DFT results

Crystal & Space group & Functional & Result \\
\hline
Na3USb3Se8 & R-3m, rhombohedral & r²SCAN+rVV10 & electrons per atom (filled shells, U 6d) 2.4; electrons per atom (filled shells, U 5f) 2.9; band centre from the valence band top (filled shells, U 5f) -0.63 eV; electrons per atom (filled shells, Sb 5s) 2.0; band centre from the valence band top (filled shells, Sb 5s) -8.38 eV; electrons per atom (filled shells, Sb 5p) 2.3 \\
Cs3AmO2Cl4 & C2/c, monoclinic & r²SCAN+rVV10 & electrons per atom (filled shells, Cs 5p) 6.0; band centre from the valence band top (filled shells, Cs 5p) -7.44 eV; electrons per atom (filled shells, Am 6d) 1.5; band centre from the valence band top (filled shells, Am 6d) -3.69 eV; electrons per atom (filled shells, Am 5f) 6.1; band centre from the valence band top (filled shells, Am 5f) -1.43 eV \\
Y2GeSi & Pmc21, orthorhombic & DFT-r2SCAN & electrons per atom (filled shells, Y 4d) 2.2; band centre from the Fermi level (filled shells, Y 4d) -2.11 eV; electrons per atom (filled shells, Ge 4s) 1.3; band centre from the Fermi level (filled shells, Ge 4s) -9.01 eV; electrons per atom (filled shells, Ge 4p) 3.0; band centre from the Fermi level (filled shells, Ge 4p) -3.01 eV \\
Ag6InBi & P-6m2 & DFT-r2SCAN & electrons per atom (filled shells, Bi 6s) 1.9; band centre from the Fermi level (filled shells, Bi 6s) -11.09 eV; electrons per atom (filled shells, Bi 6p) 3.7; band centre from the Fermi level (filled shells, Bi 6p) -3.39 eV \\
MgScGaO4 & Imma, orthorhombic & DFT-r2SCAN & electrons per atom (filled shells, Sc 3d) 1.2; band centre from the valence band top (filled shells, Sc 3d) -2.51 eV; electrons per atom (filled shells, Ga 4s) 0.5; band centre from the valence band top (filled shells, Ga 4s) -5.28 eV; electrons per atom (filled shells, Ga 4p) 0.8; band centre from the valence band top (filled shells, Ga 4p) -3.17 eV \\
VAgAu4 & Pmmm & DFT-r2SCAN & electrons per atom (filled shells, V 3d) 3.8; band centre from the Fermi level (filled shells, V 3d) -1.55 eV; electrons per atom (filled shells, Ag 4d) 9.9; band centre from the Fermi level (filled shells, Ag 4d) -4.56 eV; electrons per atom (filled shells, Au 5d) 9.7; band centre from the Fermi level (filled shells, Au 5d) -4.60 eV \\
BaCu2Se2 & Fddd, orthorhombic & DFT-r2SCAN & electrons per atom (filled shells, Ba 5p) 6.0; band centre from the valence band top (filled shells, Ba 5p) -13.99 eV; electrons per atom (filled shells, Cu 3d) 9.8; band centre from the valence band top (filled shells, Cu 3d) -2.25 eV; electrons per atom (filled shells, Se 4p) 5.2; band centre from the valence band top (filled shells, Se 4p) -3.69 eV \\
Nb2Al & P42/mnm, tetragonal & DFT-r2SCAN & electrons per atom (filled shells, Nb 4d) 4.3; band centre from the Fermi level (filled shells, Nb 4d) -1.88 eV; electrons per atom (filled shells, Al 3p) 2.2; band centre from the Fermi level (filled shells, Al 3p) -2.86 eV \\
Y2Cu3Ag & P4mm & DFT-r2SCAN & electrons per atom (filled shells, Y 4d) 2.4; band centre from the Fermi level (filled shells, Y 4d) -2.23 eV; electrons per atom (filled shells, Cu 3d) 9.7; band centre from the Fermi level (filled shells, Cu 3d) -3.06 eV; electrons per atom (filled shells, Ag 4d) 9.7; band centre from the Fermi level (filled shells, Ag 4d) -5.40 eV \\
LaNiSb & I41md, tetragonal & DFT-r2SCAN & electrons per atom (filled shells, La 5d) 2.1; band centre from the Fermi level (filled shells, La 5d) -2.37 eV; electrons per atom (filled shells, La 4f) 0.2; band centre from the Fermi level (filled shells, La 4f) -1.58 eV; electrons per atom (filled shells, Ni 3d) 9.0; band centre from the Fermi level (filled shells, Ni 3d) -1.54 eV \\
C10H12Br6N4O & Fdd2, orthorhombic & r²SCAN+rVV10 & electrons per atom (filled shells, C 2p) 2.6; band centre from the valence band top (filled shells, C 2p) -5.08 eV; electrons per atom (filled shells, H 1s) 0.5; band centre from the valence band top (filled shells, H 1s) -6.81 eV; electrons per atom (filled shells, O 2p) 5.0; band centre from the valence band top (filled shells, O 2p) -4.67 eV \\
TaRuRhZn & F-43m, cubic & DFT-r2SCAN & electrons per atom (filled shells, Ta 5d) 3.8; band centre from the Fermi level (filled shells, Ta 5d) -3.61 eV; electrons per atom (filled shells, Ru 4d) 7.6; band centre from the Fermi level (filled shells, Ru 4d) -2.86 eV; electrons per atom (filled shells, Rh 4d) 8.3; band centre from the Fermi level (filled shells, Rh 4d) -3.58 eV \\
In5Se6 & C2/m, monoclinic & r²SCAN+rVV10 & electrons per atom (filled shells, In 5s) 1.2; band centre from the Fermi level (filled shells, In 5s) -5.42 eV; electrons per atom (filled shells, In 5p) 1.5; electrons per atom (filled shells, Se 4p) 4.5; band centre from the Fermi level (filled shells, Se 4p) -3.66 eV \\
La2RhSi & P21/m, monoclinic & DFT-r2SCAN & electrons per atom (filled shells, La 5d) 2.2; band centre from the Fermi level (filled shells, La 5d) -2.00 eV; electrons per atom (filled shells, La 4f) 0.2; band centre from the Fermi level (filled shells, La 4f) -1.74 eV; electrons per atom (filled shells, Rh 4d) 8.3; band centre from the Fermi level (filled shells, Rh 4d) -2.71 eV \\
ThRu3Si2 & P6/mmm, hexagonal & DFT-r2SCAN & electrons per atom (filled shells, Th 6d) 2.6; band centre from the Fermi level (filled shells, Th 6d) -2.60 eV; electrons per atom (filled shells, Th 5f) 0.6; band centre from the Fermi level (filled shells, Th 5f) -1.67 eV; electrons per atom (filled shells, Ru 4d) 7.5; band centre from the Fermi level (filled shells, Ru 4d) -2.45 eV \\
GdMo5O8 & P21/c & r²SCAN+U & electrons per atom (filled shells, Gd 5d) 1.1; band centre from the valence band top (filled shells, Gd 5d) -4.58 eV; electrons per atom (filled shells, Gd 4f) 7.1; band centre from the valence band top (filled shells, Gd 4f) -4.79 eV; electrons per atom (filled shells, Mo 4d) 4.3; band centre from the valence band top (filled shells, Mo 4d) -3.13 eV \\